DFT results

## Al₄In₂P₃Sb₃ [P3m1], Cd incorporated on the In sublattice (next to 3 P and 1 Sb), 1-in-8 replacement
r2SCAN0 results
calculated maximum gap around the Fermi energy: 0.593 eV
calculated energy gap between occupied and unoccupied states: 0.000 eV

## PdRb₂H₄ [P4₂/mnm], Sb incorporated on the Pd sublattice, 1-in-8 replacement
r2SCAN+D3(BJ)-ATM results
calculated maximum gap around the Fermi energy: 1.546 eV
calculated energy gap between occupied and unoccupied states: 0.740 eV